First-principles data

crystal  system  functional  Si-Sn distance (bond to the leaving group) [Å]
second intermediate along the aqueous H₂O₂ oxidation pathway of the Si-Sn bond in SiH₂(OH)-SnH₃, a model cluster for SiGeSn  3 further explicit waters, etchant at 1 mol/L, multistep oxidation; at this point: adduct  B3LYP-D4/C-PCM  2.582